With SevenNet-0 (machine-learned potential), we obtain for PdCoGeSi in #6 an E_form of -0.5 eV per atom.
Calculations on rutile ferrous fluoride in #136 (+2% biaxial strain parallel to (001), zero out-of-plane strain) with hybrid DFT (HSE06) yield a calculated VBM–CBM gap of 3.7 eV.